{"formula": "amorphous InGaZnO4 (cooled at 270 K/ps)", "case": "In atom (neighbours O at 2.01, 2.13, 2.15 and 2.20 Å; H at 1.88 Å; nearest metal Ga at 3.07 Å; 1.88 Å from the defect) at an O vacancy holding one H (charge -1; as H on metal; the missing O was bonded to 2 In and 1 Zn; nearest metals In at 1.9 Å, In at 2.0 Å, In at 2.6 Å, Ga at 3.2 Å and Ga at 3.3 Å)", "xc": "r²SCAN", "remark": "such values missed their lab check, which had only other elements; a learned potential made the glass; metals trap two of the electrons, and in HSE06 such forms are almost never as stable as charge +1; includes a lasting rearrangement of the glass", "¹¹⁵In C_Q [MHz]": -221, "quadrupole asymmetry parameter η": 0.62}